Simulation summary

Compound  Symmetry  System  Method  Remark  Result
Lu₂Cu₂O₅  Pna2₁, No. 33  (110)-oriented surface, terminated by CuO over half a layer of Lu, O and Lu, from the bulk band edges  r2SCAN meta-GGA  -  ionization potential 4.8 eV
CaC₂O₄  Pmna, No. 53  N_O, site 8i at 0.18 0.05 0.39  r2SCAN with HSE06 band edges  -  transition level above valence band (+1/0) 2.60 eV; transition level below conduction band (+1/0) 2.33 eV; transition level above valence band (0/-1) 3.06 eV; transition level below conduction band (0/-1) 1.87 eV
Zr₃Pd₂PtIn₃  P6̄2m, No. 189  (112̄1)-oriented surface, terminated by half a layer of Pt over 2 Pd  r2SCAN meta-GGA  -  work function 4.0 eV
Y3AlO6  Cmc21  -  r2SCAN with HSE06 band edges  only lower bounds  p type limit above valence band 0.90 eV; n type limit below conduction band 0.52 eV
rhombohedral FeF3  R-3c  (11-20) surface, ending in 2 F over F, from the bulk band edges  r2SCAN+U  -  ionization potential 11.1 eV
La₂MgPd₂  P4/mbm, No. 127  (100)-oriented surface, terminated by half a layer of Mg over Pd  r2SCAN meta-GGA  -  work function 3.2 eV
chalcopyrite BeSiN₂  -  Nᵢ  r2SCAN with HSE06 band edges  further charges may be stable  transition level above valence band (+3/+2) 0.11 eV; transition level below conduction band (+3/+2) 4.76 eV; transition level above valence band (+2/+1) 0.96 eV; transition level below conduction band (+2/+1) 3.91 eV; transition level above valence band (+1/0) 2.52 eV; transition level below conduction band (+1/0) 2.35 eV
Sr5Sb3F  I4/mcm  (101) surface, ending in half a plane of Sr over Sb  r2SCAN+rVV10  -  empty surface states below conduction bottom 0.31 eV; tensile surface stress averaged over directions 0.3 N/m
bixbyite In₂O₃  -  N_O–Mg_In  PBE0  the host may rearrange around Mg_In–N_O(+4)  metastable transition level above valence band (+4/+3) 1.38 eV
AgAuO₂  P2₁/c, No. 14  C_O  r2SCAN with HSE06 band edges  further charges may be stable  zero phonon line (hole capture at charge -1) 1.40 eV; relaxation energy (hole capture at charge -1) 0.09 eV; emission peak if radiative (hole capture at charge -1) 1.31 eV; emission width at 300 K (hole capture at charge -1) 0.16 eV
Mo0.949Sn0.051S2  R3m  random alloy  r2SCAN+rVV10  -  mixing energy 43.2 meV/atom; interaction parameter 2.661 eV per shared site; density 4.88 g/cm³; volume above Vegard's law 0.2 %
YNiAl₄Ge₂  R3̄m, No. 166  (101̄4)-oriented surface, terminated by Al over Al and Ge  r2SCAN meta-GGA  -  surface energy 1.1 J/m2
Cu₂ZnIn₂S₅  Cm, No. 8  Li_Zn  r2SCAN with HSE06 band edges  -  transition level above valence band (0/-1) 0.52 eV; transition level below conduction band (0/-1) 0.63 eV
ordered Sr₀.₅Ca₀.₅P  P6̄2m, No. 189  -  r2SCAN+rVV10 with HSE06 band edges  only lower bounds  p type limit above valence band -0.73 eV; n type limit below conduction band -0.03 eV
LiGe₂N₃  Cmc2₁, No. 36  (010)-oriented surface, terminated by LiGe₂N₂ over N, from the bulk band edges  HSE06 hybrid DFT  -  ionization potential 6.7 eV
Ta₂FePtSn₂  I4̄2d, No. 122  As_Sn, in the growth that favours it most  r2SCAN with HSE06 band edges  further charges may be stable  formation energy with Fermi level in mid gap 1.04 eV